TbErNCl3 (space group C2/m, #12); r²SCAN+rVV10; formation energy: -2.5 eV per atom
Y3Si (space group Pnma); r²SCAN; formation energy: -0.5 eV per atom
Cs4HBrCl2 (space group P2/m); r²SCAN+rVV10; formation energy: -1.7 eV per atom
CaNiPdGa2 (space group I-4m2); r²SCAN; formation energy: -0.6 eV per atom
K2Pb2Se2S (space group C2/m, #12); r²SCAN+rVV10; formation energy: -0.9 eV per atom
Sr2AgPuO6 (space group C2/m, #12); r²SCAN; formation energy: -2.5 eV per atom
Li3Ra2TaN4 (space group C2/c); r²SCAN; formation energy: -0.9 eV per atom
Fe2NiIr (space group Cmmm, #65); r²SCAN; formation energy: -0.1 eV per atom